Computed values

amorphous 2:1:2 indium-gallium-zinc oxide, Ga atom (bonded to 5 O; 3.66 Å from the defect) at interstitial H (charge -1; as H on metal; nearest metals In at 1.8 Å, In at 2.2 Å, Ga at 2.7 Å, Zn at 2.8 Å and Ga at 2.9 Å) by LAK on r2SCAN geometries (remark: such values missed their lab check; a learned potential made the glass; usually not the lowest form at this charge) -> quadrupole coupling C_Q of ⁷¹Ga 10.1 MHz
a single Ta adatom on bare InP(110) by rev-vdW-DF2 (remark: the same calculation in r2SCAN+rVV10 missed its lab check on metal adatoms; the adatom is metastable, as it's lower once it enters or rearranges the surface; it lies within the top layers, so is no ordinary adatom) -> adsorption energy from the free atom (negative if bound) -6.073 eV
Si0.5Ge0.5(100)-(2×1), with one F on each dimer atom, etch step F2(g) → F (on a further Ge) + F (on a further Si), with the surface's Ge-Si parted (the first reaction of F2 near the Si-Ge back bond of (*Ge)SiF3; once the site has reacted with 2 F2), near the site: one Ge atom starts bonded to Si at 2.36, Ge at 2.43, Ge at 2.44, Ge at 2.45 Å, 1.22 nm² cell by r2SCAN+rVV10 (remark: one random arrangement of the alloy; the saddle may be that of another motion) -> zero-point correction to the activation barrier (from the adsorbed state) -0.01 eV, zero-point correction to the transition-state energy (relative to the separated reactants) 0.01 eV
*Rh(CH2CHCH2)3 → *Rh(CH2CHCH2)2(CH2CHCH) + *H over Rh(100) by r2SCAN+rVV10//rev-vdW-DF2 (remark: the same calculation in rev-vdW-DF2 missed its lab check; a bond is so stretched that an adsorbate may be little more than its pieces; it probably has a faster way to split) -> activation barrier from the adsorbed reactant 0.24 eV
ferroelectric orthorhombic HfO2, C dopant on an O site adjacent to a C dopant on an O site, charge +1, spin 1/2, on the O site with 4 Hf at a mean 2.18 Å and the O site with 4 Hf at a mean 2.18 Å, about C1 symmetry, nucleus: Hf with 6 O at 2.02 to 2.26 Å and 1 C at 2.43 Å, 2.43 Å from the atom with the most spin by PBEsol on HSE06 geometries (remark: hardly checked against measurements for such a metal; the electron may be partly the host's own; the orbital term is left out, and may be large; the isotropic part lacks core polarization) -> isotropic ¹⁷⁷Hf hyperfine coupling a -8.14 MHz, axial ¹⁷⁷Hf hyperfine coupling b (A∥ = a + 2b) -0.45 MHz
amorphous 2:1:3 indium-gallium-zinc oxide, O atom (bonded to 3 In and 1 Zn at 2.10 to 2.26 Å), non-defective cell, melt-quench realization 5 by r2SCAN with semicore states (remark: such values missed their lab check; a learned potential made the glass) -> quadrupole coupling C_Q of ¹⁷O 2.62 MHz
single Nb atom adsorbed on Zr(0001) by RPBE (remark: the same calculation in r2SCAN+rVV10 missed its lab check on barriers; the slab's magnetism may be an artefact) -> hopping diffusion barrier in the easiest direction 0.113 eV
isolated AlN(0001) slab of 6 cation planes built from the P6_3mc wurtzite phase, cell: 2×2, cell area: 33 Å², adsorbates per cell: 2 × (Cl⁻ on positive face + H⁺ on negative face) by LDA on r2SCAN+rVV10 geometries (remark: not checked against measurements; includes the effect of the field from its faces' net charge; the bare film is only metastable) -> energy change from the bare film (per pair of charges put on the faces, taking up HCl, negative if favorable) -5.955 eV
gaseous InCl2(NH3), name: amminedichloroindium by binary-encounter-Bethe (BEB) theory on G0W0 levels//ωB97X-D3(BJ) (remark: this method missed its lab check) -> peak total electron-impact ionization cross section 14.9 Å²
van der Waals stack of two oppositely oriented CdBr2 monolayers in the AbC AcB arrangement, atomic planes listed from the bottom, A/B/C for anions and a/b/c for cations by r2SCAN+rVV10 (remark: not checked against measurements) -> valence band maximum relative to the vacuum above (at Γ) -7.548 eV, share of the valence band maximum on layer 1 from the bottom 47 %, share of the valence band maximum on layer 2 from the bottom 53 %, conduction band minimum relative to the vacuum above (at Γ) -3.847 eV, share of the conduction band minimum on layer 1 from the bottom 51 %, share of the conduction band minimum on layer 2 from the bottom 49 %
GaN, W dopant on a Ga site, charge +2, spin 1/2, about Cs symmetry, nucleus: W with 4 N at 1.91 to 1.94 Å, part of the defect and with the most spin by DD-PBE0 on HSE06 geometries (remark: transition-metal guests' couplings missed their lab check; the orbital term is left out, and may be large; the isotropic part lacks core polarization) -> axial ¹⁸³W hyperfine coupling b (A∥ = a + 2b) 28.3 MHz
C diffusion along the Σ5 (001) twist grain boundary in bcc Mo by DFT-PBEsol (remark: the same calculation in r2SCAN missed its lab check) -> activation energy including any defect formation (along [310]) 1.92 eV, activation energy including any defect formation (along [-130]) 1.92 eV, activation energy in the easiest direction minus the bulk's 0.59 eV, activation energy in the easiest direction minus the bulk's, plus the segregation energy -2.30 eV
aqueous conversion of [WO2(C2HO4)(C2O4)(H2O)]⁻ (distorted octahedral, singlet, ligand bound by 3 carboxyl O, protonated at carboxyl O) to [WO2(C2HO4)(C2O4)]⁻ (octahedral, singlet, ligand bound by 4 carboxyl O, protonated at carboxyl O), balanced by liquid water; ligand, in any protonation state: oxalate by LC-ωPBE-D3(BJ)/SMD//B3LYP-D4 with no outer waters (remark: not checked against measurements) -> standard Gibbs energy change at 25 °C -14.6 kJ/mol
gaseous TaHF3, name: trifluorohydridotantalum by binary-encounter-Bethe (BEB) theory on G0W0 levels//ωB97X-D3(BJ) (remark: not checked against measurements) -> peak total electron-impact ionization cross section 8.32 Å², electron energy at the peak of the ionization cross section 100 eV
MoN [Pnma], chlorine trapped by the nitrogen vacancy by PBEsol on rescaled r2SCAN geometries (remark: not checked against measurements; the small cell strains the interstitial, raising its energy) -> log10 of the vacancies per host atom needed to trap half of the Cl (100 °C) -54.3, log10 of the vacancies per host atom needed to trap half of the Cl (400 °C) -30.1, log10 of the vacancies per host atom needed to trap half of the Cl (800 °C) -18.8
interstitial W in amorphous SiO2, in charge state +1, mean value across supercells by HSE06 on r2SCAN geometries (remark: the same calculation in r2SCAN missed its lab check; a learned potential made the glass; an electronic state is unsure) -> barrier to migrate 10 Å from its lowest site 2.02 eV
gas-phase proton-transfer reaction VOCl3 + N2H4 → VO(NH2NH)Cl2 + HCl by ωB97X-D3(BJ) -> reaction entropy at 298 K and 1 bar -18.7 J/(mol K), zero-point contribution to the reaction enthalpy -9.5 kJ/mol
H interstitial in an amorphous In-Ti mixed oxide (In:Ti = 5:1 by moles of metal) by DFT-r2SCAN (remark: a learned potential made the glass; not checked against measurements; in r2SCAN it would probably ionise first at some sites) -> standard deviation over sites of the lowest single-hop barrier (charge -1, H moves among the metals) 0.37 eV
Cl diffusion along the Σ5 (001) twist grain boundary in fcc Ir by RPBE (remark: the same calculation in r2SCAN missed its lab check) -> migration barrier of the pair of substitutional Cl and a vacancy on Ir sites (along [310]) 2.25 eV, migration barrier of the pair of substitutional Cl and a vacancy on Ir sites (along [-130]) 2.25 eV
antipolar orthorhombic (Pbca) Hf0.5Zr0.5O2 with Al on 6.25% of the cation sites and Ta on 6.25% of the cation sites, clamped to the polar phase's (001) plane at -2% biaxial strain, in its own lowest orientation, one quasi-random Hf14Zr14Al2Ta2O64 cell by r2SCAN+rVV10 -> effective coordination number of Al 5.1, mean bond length of Al 1.953 Å, effective coordination number of Hf 6.8, mean bond length of Hf 2.134 Å, effective coordination number of Zr 6.7, mean bond length of Zr 2.144 Å
amorphous Ta3N5, reaction Ta-N + NH3 → Ta-NH2 + H-N of one molecule with one Ta-N bond, at one 2.04 Å bond picked as typical, with the attacked Ta bonded to 6 N, and the leaving N to 4 Ta at angles of 99°, 112° and 127° to the bond by PBE0-D3(BJ) on r2SCAN+rVV10 geometries (remark: barely checked against measurements; a learned potential made the glass; other bonds change too; probably about 0.2 eV too low, to judge by coupled cluster on molecules; the search is unsure in glasses with a metal; includes the molecule's move from another atom, where it may react more easily; the attacked bond doesn't fully break) -> activation barrier (from the molecule's lowest state beside the bond) 3.40 eV
amorphous In-Zn oxide (In:Zn = 5:1), O atom (bonded to 2 In and 2 Zn; 2.52 Å from the defect) at an O vacancy with one H 3.4 Å away (charge -1; as H on metal; the missing O was bonded to 3 In and 1 Zn; the metals nearest to the vacant site are In at 1.7 Å, In at 2.0 Å, In at 2.4 Å, In at 2.5 Å and Zn at 3.7 Å) by LAK on r2SCAN geometries (remark: such values missed their lab check; a learned potential made the glass; the structure isn't a minimum in HSE06; it may ionize in a larger cell; metals trap two of the electrons, and in HSE06 such forms are almost never as stable as charge +1) -> quadrupole coupling C_Q of ¹⁷O -3.78 MHz
NH3(ads) → NH2(ads) + H(ads) on Ru(10-15) with 0.6 nm⁻² of preadsorbed para-cymene, 1.69 nm² cell, cymene: p-cymene by harmonic transition-state theory on RPBE//rev-vdW-DF2 (remark: the barrier may be too high, as the path starts above the reactants' lowest state; the search may have missed a lower arrangement of the layer; any barrier to entering the layer is left out) -> log10 of the reaction probability per collision from the gas (300 °C, if the layer doesn't block it) -4.3
beta-ZrF4 (-111), ligand transfer F* + Al(CH3)3 → CH3* + AlF(CH3)2, which hands CH3 to a top Zr atom (originally bonded to 6 F), surface unit cell of 1.80 nm² by r2SCAN+rVV10 -> zero-point correction to the activation barrier (from the adsorbed state) 0.00 eV, zero-point correction to the transition-state energy (relative to the separated reactants) 0.05 eV, zero-point correction to the adsorption energy before reaction 0.11 eV, zero-point correction to the reaction energy (from the separated reactants to the separated products) -0.02 eV
bare α-Al2O3(0001), ordered monolayer of the thiol C18H38S (R-SH → RS* + H*, R = octadecyl, H* on a surface anion) by r2SCAN+rVV10 on rev-vdW-DF2 geometries (remark: this kind of calculation missed its lab check) -> packing density with the lowest energy per molecule (out of 2.56, 3.41 and 5.11) 3.41 molecules/nm²
InGaZnO4 (amorphous, bare surface), C atom (bonded to H, 2 C and Ru; one of 8 alike) of intact adsorbed Ru(EtCp)2, θ = 0.86 nm⁻² by PBEsol ΔSCF on r2SCAN+rVV10 geometries (remark: not checked against measurements; one small patch, and a learned potential made the glass; a bond of the surface opens) -> core-level C 1s binding-energy shift (relative to C bonded to H, 2 C and Ru in gaseous Ru(EtCp)2, a mean over 8 such atoms) 1.25 eV
monoclinic ZrO2 [P21/c], C on O's site next to Y on Zr's site, charge -1, at a 4-fold site of O, C1 symmetry, atom: the defect's C, with 1 O, 3 Zr and 1 Y as neighbours by DFT-r2SCAN -> on-site force constant (stiffest axis, with all other atoms held) 26.6 eV/Å², on-site force constant (middle axis, with all other atoms held) 17.6 eV/Å², on-site force constant (softest axis, with all other atoms held) 12.4 eV/Å²
HF2⁻-induced splitting of Ge(SiH3)(OH)F-SiH3 (SiGe model cluster) at its Ge–Si bond under aqueous conditions, 3 added explicit waters, c(etchant) = 1 mol/L, along the associative path by r2SCAN-D4/SMD//B3LYP-D4 (remark: this method missed its lab check) -> Gibbs energy of the reactant complex relative to the separated reactants (25 °C) 15.5 kJ/mol, Gibbs energy of the first intermediate relative to the separated reactants (adduct, 25 °C) 6.2 kJ/mol, Gibbs energy of the second transition state relative to the separated reactants (Ge-Si breaks, 25 °C) 129.7 kJ/mol, Gibbs energy of the second intermediate relative to the separated reactants (with the bond broken and a new group on the center, 25 °C) 119.1 kJ/mol, Gibbs energy of the third transition state relative to the separated reactants (2 H transfers, 25 °C) 129.1 kJ/mol, Gibbs energy of the product complex relative to the separated reactants (25 °C) -31.4 kJ/mol
second transition state in the aqueous cleavage of the Ge-Ge bond of GeH(GeH3)(OH)-GeH3 (a cluster model of germanium) by water (helped by NH3), 3 further explicit waters, etchant at 1 mol/L, associative path; at this point: Ge-Ge breaks by B3LYP-D4/C-PCM -> Ge-Ge distance (bond to the leaving group) 3.185 Å, magnitude of the imaginary frequency 53 cm-1
MoSi2 [I4/mmm], decohesion at a (001) layer of sulfur atoms substituting for silicon, C11b, S areal density 2.44 atoms/nm², i.e. 1 per 4 primitive cells of the cleavage plane, no net charge, cleavage between layers separated by 1.33 Å, symmetric Si termination by DFT-r2SCAN (remark: not checked against measurements) -> change in the relaxed work of separation per S atom (its segregation energy from the crystal to the new surface, negative if it embrittles) -2.47 eV, relative change in the relaxed work of separation (from the pure crystal's) -19.6 %, relaxed work of separation (both faces together) 3.96 J/m²
C [Fd-3m], B on C's site next to interstitial C, charge 0, C1 but nearly Cs symmetry, local vibrational mode: the highest of 2, mainly a stretch of C-C by RPBE at r2SCAN's lattice -> harmonic wavenumber 2051 cm-1
α-cristobalite SiO2(101) with 4.9 single silanols per nm², reaction O-VO(OiPr)2* + H2O → O-VO(OH)(OiPr)* + iPrOH (co-reactant's ligand exchange; following O-H* + VO(OiPr)3 → O-VO(OiPr)2* + iPrOH; the grafted V is bonded to one O of the surface), 1.63 nm² cell by rev-vdW-DF2//r2SCAN+rVV10 (remark: r2SCAN+rVV10 missed its lab check on barriers; the reference surface relaxed to a lower form) -> activation barrier (from the adsorbed state) 0.70 eV, transition-state energy (relative to the separated reactants) 0.04 eV, reverse barrier (from the adsorbed products) 0.51 eV, overall barrier (largest rise from any state to a later one, desorption included) 0.99 eV